DFT results

Rh2GaSi (P4/mmm) by DFT-r2SCAN → reflectance at a wavelength of 450 nm 49 %, reflectance at a wavelength of 550 nm 48 %, reflectance at a wavelength of 633 nm 52 %, reflectance at a wavelength of 650 nm 53 %
La3Au4In2 intermetallic (C2/m) by DFT-r2SCAN → reflectance at a wavelength of 450 nm 45 %, reflectance at a wavelength of 550 nm 54 %, reflectance at a wavelength of 633 nm 58 %, reflectance at a wavelength of 650 nm 58 %
Ti6C2ON3 (C2/m) by DFT-r2SCAN → reflectance at a wavelength of 450 nm 21 %, reflectance at a wavelength of 550 nm 44 %, reflectance at a wavelength of 633 nm 64 %, reflectance at a wavelength of 650 nm 67 %
BaAg2ZnAl (Imm2) by DFT-r2SCAN → reflectance at a wavelength of 450 nm 64 %, reflectance at a wavelength of 550 nm 65 %, reflectance at a wavelength of 633 nm 70 %, reflectance at a wavelength of 650 nm 70 %
SrIr2Zn5 intermetallic (Immm) by DFT-r2SCAN → reflectance at a wavelength of 450 nm 57 %, reflectance at a wavelength of 550 nm 57 %, reflectance at a wavelength of 633 nm 57 %, reflectance at a wavelength of 650 nm 57 %
Ca2Cu5Zn5 intermetallic (Pmmm) by DFT-r2SCAN → reflectance at a wavelength of 450 nm 56 %, reflectance at a wavelength of 550 nm 75 %, reflectance at a wavelength of 633 nm 82 %, reflectance at a wavelength of 650 nm 82 %
Ag6Zn2Ga3 intermetallic (R-3m) by DFT-r2SCAN → reflectance at a wavelength of 450 nm 82 %, reflectance at a wavelength of 550 nm 84 %, reflectance at a wavelength of 633 nm 85 %, reflectance at a wavelength of 650 nm 85 %
CaSc3Se4 (calcium scandium selenide) (P4/mmm) by DFT-r2SCAN → reflectance at a wavelength of 450 nm 10 %, reflectance at a wavelength of 550 nm 8 %, reflectance at a wavelength of 633 nm 44 %, reflectance at a wavelength of 650 nm 48 %
ScMg2Au intermetallic (F-43m) by DFT-r2SCAN → reflectance at a wavelength of 450 nm 38 %, reflectance at a wavelength of 550 nm 42 %, reflectance at a wavelength of 633 nm 49 %, reflectance at a wavelength of 650 nm 50 %
Ag6Ga5Al intermetallic (C2/m) by DFT-r2SCAN → reflectance at a wavelength of 450 nm 80 %, reflectance at a wavelength of 550 nm 81 %, reflectance at a wavelength of 633 nm 79 %, reflectance at a wavelength of 650 nm 78 %
V4AlSn intermetallic (Cmmm) by DFT-r2SCAN → reflectance at a wavelength of 450 nm 53 %, reflectance at a wavelength of 550 nm 54 %, reflectance at a wavelength of 633 nm 52 %, reflectance at a wavelength of 650 nm 53 %
LaFeB (P4/nmm) by r2SCAN+rVV10 → reflectance at a wavelength of 450 nm 48 %, reflectance at a wavelength of 550 nm 47 %, reflectance at a wavelength of 633 nm 54 %, reflectance at a wavelength of 650 nm 55 %
La2PtZn intermetallic (Amm2) by DFT-r2SCAN → reflectance at a wavelength of 450 nm 40 %, reflectance at a wavelength of 550 nm 51 %, reflectance at a wavelength of 633 nm 61 %, reflectance at a wavelength of 650 nm 62 %
Pt2AgAu intermetallic (C2/m) by DFT-r2SCAN → reflectance at a wavelength of 450 nm 57 %, reflectance at a wavelength of 550 nm 62 %, reflectance at a wavelength of 633 nm 67 %, reflectance at a wavelength of 650 nm 68 %
Ni3CuN (nickel copper nitride) (Pm-3m) by DFT-r2SCAN → reflectance at a wavelength of 450 nm 34 %, reflectance at a wavelength of 550 nm 34 %, reflectance at a wavelength of 633 nm 42 %, reflectance at a wavelength of 650 nm 45 %
Ni3Ge2 (nickel germanide) (R-3m) by DFT-r2SCAN → reflectance at a wavelength of 450 nm 48 %, reflectance at a wavelength of 550 nm 60 %, reflectance at a wavelength of 633 nm 67 %, reflectance at a wavelength of 650 nm 67 %